Crystal  System  Functional  Remark  Result
bare (110)-oriented tungsten surface  ordered monolayer of the amine C10H6F17N (R-NH2 → RNH2*, R = 1H,1H,2H,2H-perfluorodecyl)  rev-vdW-DF2  this kind of calculation missed its lab check  grafting density σ with minimum energy per molecule (σ = 2.36, 2.83 or 3.54) 2.83 molecules/nm²
(001) face of bare monoclinic HfO2  ordered monolayer of the alcohol C18H38O (R-OH → RO* + H*, R = octadecyl, H* on a surface anion)  optB88-vdW on rev-vdW-DF2 geometries  this kind of calculation missed its lab check  surface density that minimises the energy per molecule, of the two values 2.53 and 3.79 2.53 molecules/nm²
bare (0001)-oriented ruthenium surface  ordered monolayer of the alcohol C8H18O (R-OH → RO* + ½ H2, R = octyl)  BEEF-vdW on rev-vdW-DF2 geometries  this kind of calculation missed its lab check  grafting density σ with minimum energy per molecule (σ = 3.97, 4.54 or 5.29) 3.97 molecules/nm²
bare Mo(110)  ordered monolayer of the phosphonic acid C18H39O3P (R-PO(OH)2 → RPO3H* + ½ H2, R = octadecyl)  BEEF-vdW on rev-vdW-DF2 geometries  this kind of calculation missed its lab check  grafting density σ with minimum energy per molecule (σ = 3.58, 4.09 or 4.77) 4.77 molecules/nm²
bare Cu(111)  ordered monolayer of the carboxylic acid C12H25NO2 (R-COOH → RCOO* + ½ H2, R = 11-aminoundecyl)  BEEF-vdW on rev-vdW-DF2 geometries  this kind of calculation missed its lab check  grafting density σ with minimum energy per molecule (σ = 3.64, 4.55 or 5.21) 3.64 molecules/nm²
alpha-phase Al2O3 with a clean exposed (0001) plane  ordered monolayer of the sulfonic acid C12H26O3S (R-SO3H → RSO3* + H*, R = dodecyl, H* on a surface anion)  BEEF-vdW on rev-vdW-DF2 geometries  this kind of calculation missed its lab check  grafting density σ with minimum energy per molecule (σ = 2.56, 3.41 or 5.11) 3.41 molecules/nm²
bare Cu2O(111)  ordered monolayer of the sulfonic acid C12H26O3S (R-SO3H → RSO3* + H*, R = dodecyl, H* on a surface anion)  r2SCAN+rVV10 on rev-vdW-DF2 geometries  this kind of calculation missed its lab check; a non-stoichiometric surface may be more stable; at one density or more, not every molecule is bonded to the surface; at one density or more, protons moved, so the layer isn't quite the equation's product; at one density or more, includes a rearrangement of the surface  surface density that minimises the energy per molecule, of the two values 3.23 and 4.84 3.23 molecules/nm²
bare anatase TiO2(101)  ordered monolayer of the carboxylic acid C13H26O2 (R-COOH → RCOO* + H*, R = dodecyl, H* on a surface anion)  rev-vdW-DF2  this kind of calculation missed its lab check  grafting density σ with minimum energy per molecule (σ = 2.58, 3.45 or 5.17) 3.45 molecules/nm²